Computed values

With r2SCAN+rVV10 shifted to the HSE06 gap, we obtain for Cs3Eu2Cl9 (P-3m1, No. 164) a calculated absorption edge offset above Eg of 0.09 eV, an E_onset (direct absorption, α = 10/μm) of 2.79 eV, an α_direct at λ = 589 nm of 0.00 per μm and an ideal solar cell efficiency η (thickness L = 0.5 μm, direct absorption) of 14.2 %.
With r2SCAN+U shifted to the HSE06 gap, we obtain for MgZn2Ti3O8 (C2/m, No. 12) a calculated absorption edge offset above Eg of 0.20 eV, an E_onset (direct absorption, α = 10/μm) of 1.83 eV, an α_direct at λ = 589 nm of 39 per μm and an ideal solar cell efficiency η (thickness L = 0.5 μm, direct absorption) of 23.4 %.
Calculations on LaInSn2Br8 (P2/m, No. 10) with r2SCAN+rVV10 shifted to the HSE06 gap yield a calculated absorption edge offset above Eg of 0.41 eV, an E_onset (direct absorption, α = 10/μm) of 3.44 eV, an α_direct at λ = 589 nm of 0.00 per μm and an ideal solar cell efficiency η (thickness L = 0.5 μm, direct absorption) of 5.3 %.
Calculations on Zn4In2O7 (P63/mmc, No. 194) with r2SCAN shifted to the HSE06 gap yield a calculated absorption edge offset above Eg of 0.06 eV, an E_onset (direct absorption, α = 10/μm) of 3.54 eV, an α_direct at λ = 589 nm of 0.00 per μm and an ideal solar cell efficiency η (thickness L = 0.5 μm, direct absorption) of 15.5 %.
Calculations on BaEuSiS4 (P21/m, No. 11) with r2SCAN+rVV10 shifted to the HSE06 gap yield a calculated absorption edge offset above Eg of 0.06 eV, an E_onset (direct absorption, α = 10/μm) of 5.85 eV, an α_direct at λ = 589 nm of 0.00 per μm and an ideal solar cell efficiency η (thickness L = 0.5 μm, direct absorption) of 15.2 %.
Calculations on Li4DySc3Se8 (R-3m) with r2SCAN shifted to the HSE06 gap (remark: 4f levels left out) yield a calculated absorption edge offset above Eg of 0.85 eV, an E_onset (direct absorption, α = 10/μm) of 3.07 eV, an α_direct at λ = 589 nm of 0.0072 per μm and an ideal solar cell efficiency η (thickness L = 0.5 μm, direct absorption) of 5.2 %.
With r2SCAN+rVV10 shifted to the HSE06 gap, we obtain for La2CuScTe5 (Cmc21) a calculated absorption edge offset above Eg of 0.32 eV, an E_onset (direct absorption, α = 10/μm) of 1.32 eV, an α_direct at λ = 589 nm of 13 per μm and an ideal solar cell efficiency η (thickness L = 0.5 μm, direct absorption) of 17.7 %.
With r2SCAN+rVV10 shifted to the HSE06 gap, we obtain for RbLiTiSe3 (C2/c, No. 15) a calculated absorption edge offset above Eg of 0.01 eV, an E_onset (direct absorption, α = 10/μm) of 2.17 eV, an α_direct at λ = 589 nm of 8.0 per μm and an ideal solar cell efficiency η (thickness L = 0.5 μm, direct absorption) of 30.1 %.
Calculations on Ba3Cu2Fe2O5Se2 (I4/mmm, No. 139) with r2SCAN shifted to the HSE06 gap yield a calculated absorption edge offset above Eg of 0.20 eV, an E_onset (direct absorption, α = 10/μm) of 3.28 eV, an α_direct at λ = 589 nm of 1.4 per μm and an ideal solar cell efficiency η (thickness L = 0.5 μm, direct absorption) of 23.7 %.
Calculations on NaNiCl4 (P-1, No. 2) with r2SCAN+U+rVV10 shifted to the HSE06 gap yield a calculated absorption edge offset above Eg of 0.00 eV, an E_onset (direct absorption, α = 10/μm) of 1.53 eV and an ideal solar cell efficiency η (thickness L = 0.5 μm, direct absorption) of 33.2 %.
With r2SCAN+rVV10 shifted to the HSE06 gap, we obtain for AuP10 (P-1, No. 2) a calculated absorption edge offset above Eg of 0.16 eV, an E_onset (direct absorption, α = 10/μm) of 2.35 eV, an α_direct at λ = 589 nm of 4.3 per μm and an ideal solar cell efficiency η (thickness L = 0.5 μm, direct absorption) of 25.4 %.
Calculations on LaCuZr2N4 (Cmcm) with r2SCAN shifted to the HSE06 gap yield a calculated absorption edge offset above Eg of 0.07 eV, an E_onset (direct absorption, α = 10/μm) of 1.74 eV, an α_direct at λ = 589 nm of 7.9 per μm and an ideal solar cell efficiency η (thickness L = 0.5 μm, direct absorption) of 26.7 %.